Crystal & Space group & System & Functional & Lattice constant a [Å] & Lattice constant c [Å] & Mean distance from the doped site to its 3 nearest neighbours [Å] & Change in volume per atom [%] \\
\hline
hexagonal ditantalum nitride & P$\bar{3}$1m & point defect $\mathrm{Co_{Ta}}$, site fraction 1/18 & DFT-r2SCAN & 5.269 & 4.915 & 2.160 & -0.956 \\